Calculated properties

Q: What does rev-vdW-DF2 give for cyclo[C(CH3)CH2CH2CHCH] adsorbed on Rh(111)?
A: The d(C_ads–Rh_surf), shortest is 2.11 angstrom and the longest C-C bond length in the adsorbate is 1.54 angstrom.

Task: estimate the rev-vdW-DF2 result for Al/Rh-terminated RhAl(110) with adsorbed C2.
Answer: d(C_ads–Rh_surf), shortest 2.02 angstrom, d(C_ads–Al_surf), shortest 2.16 angstrom and d_C–C of the adsorbed species 1.29 angstrom